First-principles data

Calculations on one Fe atom adsorbed on Si(111) with each topmost Si atom capped by a single Cl with r²SCAN+rVV10 (remark: the adatom is metastable, as it's lower once it enters or rearranges the surface) yield a minimum adatom–Si distance in the ground-state adsorption geometry of 2.32 angstrom, an adatom z coordinate at its ground-state site, with the clean surface's topmost atom at z = 0 of -1.51 angstrom, a QTAIM (Bader) charge at the minimum-energy site of 0.34 e and a magnitude of the adatom's Hirshfeld magnetic moment (spin only) at the lowest-energy site of 2.05 Bohr magnetons.

Calculations on a lone N adatom on the bare (010) face of NiSi (space group No. 62 in the Pnma setting, b shortest) with r²SCAN+rVV10 (remark: the thin slab distorts; the surface is metastable, as it has a lower form) yield a minimum adatom–Si distance in the ground-state adsorption geometry of 1.73 angstrom, an adatom z coordinate at its ground-state site, with the clean surface's topmost atom at z = 0 of 0.51 angstrom, a QTAIM (Bader) charge at the minimum-energy site of -2.01 e and a magnitude of the adatom's Hirshfeld magnetic moment (spin only) at the lowest-energy site of 0.00 Bohr magnetons.